First-principles data

Q: What does r2SCAN give for Pb solute in Pt at 650 K?
A: The segregation energy at the deepest site is -1.03 eV and the volume added per dissolved atom is 6.91 Å³.